First-principles data

Crystal & Space group & System & Theory & Remark & Result \\
\hline
low-cristobalite SiO2(101) carrying 4.9 single silanol (≡Si–OH) sites per nm² & - & etch step (*O)SiF3 + HF(g) + MeOH(g) → *OH + CH3OH(g) + SiF4(g) (HF breaking the last Si-O back bond, with MeOH as the proton's relay; once the site has reacted with 2 HF), simulation box with 1.63 nm² in-plane area & r²SCAN+rVV10 & - & highest occupied level of the slab (before the step, relative to vacuum) -8.26 eV; lowest unoccupied level of the slab (before the step, relative to vacuum) -1.62 eV; highest occupied level of the slab (after the step, with any gaseous product gone, relative to vacuum) -7.92 eV; lowest unoccupied level of the slab (after the step, with any gaseous product gone, relative to vacuum) -1.45 eV \\
Si (001) (2×1 phase, H-capped elsewhere) & - & band of the antisymmetric Si-C stretch of C bonded to four Si (mixed with the rock of SiH3 bonded to C; the lower in wavenumber of 2 such; 2 modes per cell) at the reacting site after the step Si2H6(g) → SiH3* + SiH3* (at the two atoms of one dimer (bare Si and bare C)), computational cell 2.4 nm² in area & PBEsol & the product may have lower forms; less sure, as it couples to atoms that were held & harmonic wavenumber (intensity-weighted mean) 519 cm-1 \\
reaction Sc(Me-amd)Cp2* + H* → Sc(Me-amd)(Cp)* + CpH* on Sc/Si-terminated ScSi(010) (axes c < a < b) & - & Me-amd: N,N'-dimethylacetamidinate & r²SCAN+rVV10//rev-vdW-DF2 & the same calculation in rev-vdW-DF2 missed its lab check; an adsorbate's ring lies on the surface, and has nearly left its metal; the path may rise further; only an estimate, as no saddle converged & activation barrier from the separately adsorbed reactants 2.27 eV \\
Mg/TiC(100) (single adatom, bare surface) & - & - & transition-state theory on r²SCAN+rVV10 & this method missed its lab check on barriers & rate per path of hopping in the easiest direction (25 °C) 6.9e+07 s⁻¹; rate per path of hopping in the easiest direction (100 °C) 5.3e+08 s⁻¹; rate per path of hopping in the easiest direction (250 °C) 5.4e+09 s⁻¹; rate per path of hopping in the easiest direction (400 °C) 1.9e+10 s⁻¹ \\
4H-silicon carbide & - & S on the C site complexed with P on the Si site, 4H polytype, charge +1, on the Si site with 4 C at 1.88 to 1.89 Å and the C site with 4 Si at 1.88 to 1.90 Å, atom: C with 1 P at 1.81 Å and 3 Si at 1.89 to 1.91 Å, 1.8 Å from the defect & r2SCAN & - & Bader charge of C (ground state) -2.49 e; change in the Bader charge of C (from the perfect crystal) 0.24 e \\
amorphous In2O3 & - & O atom (bonded to 4 In at 2.16 to 2.26 Å), defect-free, quenched sample 6 & HSE06 on r²SCAN geometries & such values missed their lab check; a learned potential made the glass & quadrupole coupling C_Q of ¹⁷O 0.98 MHz \\
reaction Ni(Me-amd)2(g) + 3 chd(g) → Ni(s) + 3 C6H6(g) + 2 C2H4(g) + 4 HCN(g) + 6 H2(g) & - & Me-amd: N,N'-dimethylacetamidinate, chd: 1,3-cyclohexadiene & optB88-vdW//rev-vdW-DF2 & this method missed its lab check, putting depositions too far uphill & electronic reaction energy 6.13 eV; reaction free energy with each gas at 1 bar (200 °C) -2.65 eV; reaction free energy with each gas at 1 bar (300 °C) -4.13 eV; reaction free energy with each gas at 1 bar (400 °C) -5.62 eV \\
beta-Ga2O3 & C2/m & interstitial H next to interstitial O, net spin 1 μB at charge 0 and 0 μB at charge -1, in a metastable form at charge -1 & HSE06 + one-dimensional multiphonon theory & one charge is never the lowest (negative U); depends on where the coupling is taken; such values missed their lab check badly, and real capture can be far faster & direct multiphonon capture cross-section at 300 K (electron capture at charge 0) 1.8e-16 cm²; direct multiphonon capture cross-section at 150 K (electron capture at charge 0) 2.5e-16 cm²; direct multiphonon capture cross-section at 450 K (electron capture at charge 0) 1.5e-16 cm²; direct multiphonon capture coefficient at 300 K (electron capture at charge 0) 4.1e-09 cm³/s; activation energy of the capture cross-section near 300 K (electron capture at charge 0) -0.01 eV \\
SnO2 in non-crystalline form & - & one Kr atom & PBE0-D3(BJ) on r²SCAN+rVV10 geometries & not checked against measurements; a learned potential made the glass; in some cells a lower path may be missing, or what the saddle joins is unconfirmed, or one of the path's saddles is unconfirmed, so the barrier may be too low, or the top is approximate, as no saddle converged & barrier to permeation (highest point of the easiest path through the glass, relative to the free gas, median over 5 cells) 5.91 eV; barrier to diffusion (highest point of the easiest path through the glass, relative to the lowest site, median over 5 cells) 3.76 eV \\
Ti(0001) (clean surface) & - & ordered monolayer of the thiol C10H5F17S (R-SH → RS* + ½ H2, R = 1H,1H,2H,2H-perfluorodecyl), coverage 2.69 molecules nm⁻², 1 per surface cell & optB88-vdW on rev-vdW-DF2 geometries & not checked against measurements; r2SCAN+rVV10's magnetism here may be an artefact; without spin, though the layer may be magnetic & reaction energy per molecule (from the uncoated surface and the gas, negative if favourable) -4.07 eV \\
fluorinated bixbyite Y2O3(111) surface (3.1 bridging F/nm²) & - & C atom (in C5H7O2; bonded to 3 H and C; one of 2 alike) of reacted acetylacetone (enol) (split into C5H7O2 (on Y) and H (on O)), coverage 0.52 × 10¹⁴ cm⁻² & r²SCAN ΔSCF on r²SCAN+rVV10 geometries & its lab check passed, but had no case like this; other products may be lower & core-level C 1s binding energy (from the vacuum level of the adsorbate-free surface, calibrated to one measured line) 290.03 eV \\
a single In adatom at a close-packed step of Cu(100) & - & - & transition-state theory on RPBE with r²SCAN+rVV10's prefactor & the same calculation in r2SCAN+rVV10 missed its lab check on barriers & rate per path of hopping on the terrace (25 °C) 1.8e+09 s⁻¹; rate per path of hopping on the terrace (100 °C) 7.5e+09 s⁻¹; rate per path of hopping on the terrace (250 °C) 3.8e+10 s⁻¹; rate per path of hopping on the terrace (400 °C) 9.2e+10 s⁻¹ \\
amorphous In-Ga oxide (In:Ga = 1:5) & - & O atom (neighbours Ga at 1.78 Å (which has 4 O), Ga at 1.86 Å (5 O); 2.41 Å from the defect) at an O vacancy (charge +2; the missing O was bonded to 3 Ga; nearest metals Ga at 1.9 Å, Ga at 2.2 Å, Ga at 2.8 Å, Ga at 3.0 Å and Ga at 3.3 Å), 1 eV broadening, energy scale calibrated to ZnO's measured peak & r²SCAN with a full core hole & such values missed their lab check; a learned potential made the glass; includes a lasting rearrangement of the glass & onset of the O K-edge absorption (where the cross-section reaches 0.25 Mb) 531.89 eV; centroid of the O K-edge absorption (over 528 to 548 eV) 538.23 eV; peak energy of the O K-edge absorption (1st of 4 peaks) 534.1 eV; peak energy of the O K-edge absorption (2nd of 4 peaks) 537.4 eV; peak energy of the O K-edge absorption (3rd of 4 peaks) 541.3 eV; peak energy of the O K-edge absorption (4th of 4 peaks) 543.7 eV \\
Cl on O's site in amorphous In-Ga oxide (In:Ga = 1:1) & - & at an O site originally bonded to Ga at 1.83 Å, In at 2.11 Å, In at 2.16 Å & HSE06 (relaxed in HSE06) & a learned potential made the glass; not checked against measurements; one site in one model & Fermi level, counted upwards from the conduction band minimum, at which the ion takes two electrons and parts into a neutral O vacancy and a distant ion (charge +1) 0.78 eV \\
glassy Si2N2O & - & - & DD-PBE0 on r²SCAN+rVV10 cells & a learned potential made the glass & computed gap with tail states 5.89 eV \\
A-lanthanum oxide & - & Y on the La site complexed with Y on the La site, charge +1, spin 1/2, about Cs symmetry, nucleus: La with 7 O at 2.37 to 2.71 Å, 4.34 Å from the atom with the most spin & DD-PBE0 on HSE06 geometries & - & net spin on the atom (in its Voronoi cell) 0.002 electrons \\
dissociation of adsorbed Ir(CH2CHCH2) into adsorbed Ir(CH2CCH2) and H on N-precovered Ir(111) (5.8 N atoms per nm²) & - & slab area 1.03 × 10⁻¹⁴ cm² per cell & RPBE//rev-vdW-DF2 & the barrier may be too low, as DFT didn't follow the whole path; DFT didn't follow the whole path & activation barrier from the adsorbed reactant 1.38 eV; reverse activation barrier from the separately adsorbed products 0.41 eV \\
InGaZnO4 (IGZO) & P2/m, #10 & missing Ga atom complexed with Sn on the Ga site, no cation disorder, net spin moment 1 μB in charge state +1 and 2 μB in charge state 0, charge state +1 being a metastable configuration & HSE06 & may be a broken-symmetry spin state; one charge is never the lowest (negative U); the spin is unsure; such values missed their lab check & effective phonon energy (charge +1, along the +1/0 configuration coordinate) 26 meV; relaxation energy (charge 0, from the geometry of charge +1) 0.98 eV; Huang Rhys factor (charge 0, from the geometry of charge +1) 28; effective phonon energy (charge 0, along the +1/0 configuration coordinate) 29 meV; emission width at 0 K (electron capture at charge +1) 0.42 eV \\
HfO2:(Mg,Nb) in the polar Pca2₁ phase, on 3.12% and 6.25% of cation sites respectively & - & stress-free, single Hf29Nb2MgO64 special quasirandom structure, lowest-barrier path found without constraints for polarization reversal in 32 formula units & PBEsol & not checked against measurements & switching barrier 54.1 meV per formula unit \\
InP (indium phosphide) & F-43m, #216 & Al substituting for In at the P core of a 90° Shockley partial, Burgers vector 1/6⟨112⟩, line along ⟨110⟩, glide plane (111), core structure: glide set, with the double-period reconstruction, one defect per 16.7 Å of line & r2SCAN & this method missed its lab check in Si & binding energy to the dislocation (positive if they attract, Fermi level 0.49 eV above the valence band) 0.19 eV; binding energy to the dislocation (positive if they attract, Fermi level 1.03 eV above the valence band) 0.19 eV \\
amorphous InGaZnO_x (In/Ga/Zn molar ratio 2/1/3) & - & O atom (neighbours Zn at 1.90 Å (which has 2 O), Zn at 1.96 Å (4 O), Zn at 2.03 Å (5 O), Zn at 2.08 Å (4 O); 2.83 Å from the defect) at an O vacancy (charge 0; the missing O was bonded to 1 In and 2 Zn; nearest metals Zn at 1.2 Å, In at 1.8 Å, Zn at 2.5 Å, Zn at 3.3 Å and Zn at 3.3 Å) & r²SCAN with a full core hole & such values missed their lab check; a learned potential made the glass & shift of the onset of the O K-edge absorption (relative to the same atom without the defect) -0.38 eV; shift of the centroid of the O K-edge absorption (relative to the same atom without the defect) 0.01 eV \\
a-Ga-Zn-O (cation ratio Ga:Zn = 5:1) & - & Ga atom (bonded to 4 O; 2.48 Å from the defect) at interstitial H (charge +1; as a hydroxyl; nearest metals Ga at 2.3 Å, Ga at 2.5 Å, Zn at 2.6 Å, Ga at 2.6 Å and Zn at 3.1 Å) & HSE06 on r²SCAN geometries & such values missed their lab check; a learned potential made the glass & quadrupole coupling C_Q of ⁷¹Ga -11.6 MHz \\
AlAs (aluminum arsenide) & - & In on the Al site, charge-neutral & HSE06 (partly with r²SCAN force constants) + T-matrix & not checked against measurements & lowest resonant phonon-scattering frequency (sharp or broad, from the scattering phase shifts) 2.1 THz \\
the aqueous conversion of [Hg(NO3)2(H2O)4] (distorted octahedral, singlet, ligand bound by 2 O) to [Hg(NO3)2(H2O)3] (octahedral, singlet, ligand bound by 3 O) & - & balanced by liquid water; ligand, in any protonation state: nitrate & PBE0-D3(BJ)/SMD//B3LYP-D4 with no outer waters & not checked against measurements & standard Gibbs energy change at 25 °C -7.4 kJ/mol \\